Calculated properties

MgHg3Se3Te [Amm2] by PBEsol (remark: without LO-TO splitting) => maximum zone-center phonon frequency (no LO-TO splitting) 250 cm-1
VW3S7Te [P3m1] by rVV10 (remark: without LO-TO splitting) => maximum zone-center phonon frequency (no LO-TO splitting) 408 cm-1
Os3Pd4 [C2/m] by PBEsol (remark: without LO-TO splitting) => maximum zone-center phonon frequency (no LO-TO splitting) 237 cm-1
CuGaCl4 [I-4] by r2SCAN (remark: without LO-TO splitting) => maximum zone-center phonon frequency (no LO-TO splitting) 358 cm-1
SrVF6 [Fm-3m] by PBEsol (remark: without LO-TO splitting) => maximum zone-center phonon frequency (no LO-TO splitting) 636 cm-1
Zr2CrMnCo2 [Cmcm] by r2SCAN (remark: doubtful: it relaxed to a cell whose proportions differ from the given one's by over 8%; without LO-TO splitting) => maximum zone-center phonon frequency (no LO-TO splitting) 318 cm-1
Yb2PdAuSb2 [P-4m2] by r2SCAN (remark: without LO-TO splitting) => maximum zone-center phonon frequency (no LO-TO splitting) 144 cm-1
Fr3CsBrCl3 [Amm2] by PBEsol (remark: without LO-TO splitting) => maximum zone-center phonon frequency (no LO-TO splitting) 128 cm-1
TiAu6Al6 [Immm] by PET-OMat-S (machine-learned potential) (remark: without LO-TO splitting) => maximum zone-center phonon frequency (no LO-TO splitting) 341 cm-1
Sc2Al3BN6 [R3] by PET-OMat-S (machine-learned potential) (remark: without LO-TO splitting) => maximum zone-center phonon frequency (no LO-TO splitting) 786 cm-1
BaCaHgP2 [Cmc21] by PET-OMat-S (machine-learned potential) (remark: without LO-TO splitting) => maximum zone-center phonon frequency (no LO-TO splitting) 249 cm-1
HfSn3S6Se2 [P3m1] by PET-OMAD-S+D3(BJ) (machine-learned potential) (remark: without LO-TO splitting) => maximum zone-center phonon frequency (no LO-TO splitting) 346 cm-1
Nb4Mn4Ni4Tl3Ga [P-43m] by PBEsol (remark: not the ground state; without LO-TO splitting) => maximum zone-center phonon frequency (no LO-TO splitting) 228 cm-1
CoAl2 [I4/mmm] by PBEsol (remark: without LO-TO splitting) => maximum zone-center phonon frequency (no LO-TO splitting) 468 cm-1
Na2MgSnS4 [I-42m] by r2SCAN (remark: without LO-TO splitting) => maximum zone-center phonon frequency (no LO-TO splitting) 384 cm-1
BaNa2HfSe4 [I-42m] by PBEsol (remark: without LO-TO splitting) => maximum zone-center phonon frequency (no LO-TO splitting) 234 cm-1
alpha-Mg2V2O7 [P21/c], uniaxial strain ∥ [010]: -2% by HSE06 (remark: without LO-TO splitting) => maximum zone-center phonon frequency (no LO-TO splitting) 1041 cm-1
Na2SnCl4 [Cmmm] by PBEsol (remark: without LO-TO splitting) => maximum zone-center phonon frequency (no LO-TO splitting) 205 cm-1
C24H18N6 [P-1], external pressure of 0.5 GPa by rVV10 (remark: without LO-TO splitting) => maximum zone-center phonon frequency (no LO-TO splitting) 3189 cm-1
C38H40Cl6N6O2S2 [P-1] by rVV10 (remark: without LO-TO splitting) => maximum zone-center phonon frequency (no LO-TO splitting) 3113 cm-1
Co3PdNi4 [Cm] by EAM (force field) (remark: without LO-TO splitting) => maximum zone-center phonon frequency (no LO-TO splitting) 305 cm-1
Hf3Mo2C3N2 [I4/mmm] by PBEsol (remark: without LO-TO splitting) => maximum zone-center phonon frequency (no LO-TO splitting) 677 cm-1
GaAl5SbAs5 [Pmm2] by PET-OMAD-S (machine-learned potential) (remark: without LO-TO splitting) => maximum zone-center phonon frequency (no LO-TO splitting) 377 cm-1
Sc3Pb7 [Cmmm] by PET-OMat-S (machine-learned potential) (remark: without LO-TO splitting) => maximum zone-center phonon frequency (no LO-TO splitting) 155 cm-1
Zr6CSn [R-3] by SevenNet-0 (machine-learned potential) (remark: without LO-TO splitting) => maximum zone-center phonon frequency (no LO-TO splitting) 504 cm-1
Pb4H6Cl10Si4 [P-1] by r2SCAN+D3(BJ) (remark: without LO-TO splitting) => maximum zone-center phonon frequency (no LO-TO splitting) 1808 cm-1
Ti6PtIn [Pm-3] by MACE-MPA-0 (machine-learned potential) (remark: without LO-TO splitting) => maximum zone-center phonon frequency (no LO-TO splitting) 276 cm-1
Al2CoCu2 [I4/mmm] by MACE-MPA-0 (machine-learned potential) (remark: without LO-TO splitting) => maximum zone-center phonon frequency (no LO-TO splitting) 349 cm-1
Be2AlGaSi2As6 [P1] by MACE-MPA-0 (machine-learned potential) (remark: without LO-TO splitting) => maximum zone-center phonon frequency (no LO-TO splitting) 497 cm-1
V5MnCo4 [P4/mmm] by PBEsol (remark: without LO-TO splitting) => maximum zone-center phonon frequency (no LO-TO splitting) 322 cm-1
Ti4GaC2Se [P-6m2] by PBEsol (remark: without LO-TO splitting) => maximum zone-center phonon frequency (no LO-TO splitting) 635 cm-1
Hg5ZnS2Te4 [P3m1] by Stillinger-Weber (force field) (remark: without LO-TO splitting) => maximum zone-center phonon frequency (no LO-TO splitting) 388 cm-1